We ran HSE06 hybrid DFT on a magnesium–oxygen divacancy (VMg–VO) in MgO (charge +1, spin 1/2, about C4v symmetry, nucleus: Mg with 6 O at 2.00 to 2.24 Å, 2.24 Å from the atom with the most spin) and found that its magnesium-25 quadrupole coupling constant eQV_zz/h is 6.11 MHz, its η<sub>EFG</sub> is 0.00, its spin density integrated over the atom's Voronoi cell is 0.008 electrons, its integrated s spin density inside the atomic PAW sphere is -0.002 electrons, its spin-up minus spin-down p occupation in the atom's PAW sphere is 0.001 electrons and its atomic d spin population ρ<sub>d</sub> (PAW sphere) is 0.003 electrons.